DFT results

one adsorbed Nb atom on an Au(111) substrate
functional: r²SCAN+rVV10
remark: the adatom is metastable, as it's lower once it enters or rearranges the surface
minimum adatom–Au distance in the ground-state adsorption geometry: 2.58 Å
elevation above the unadsorbed surface's outermost atom at the energetically lowest site: 1.74 Å
Bader charge in the ground-state adsorption site: 1.12 e
magnitude of the adatom's Hirshfeld magnetic moment (spin only) at the lowest-energy site: 2.18 μ_B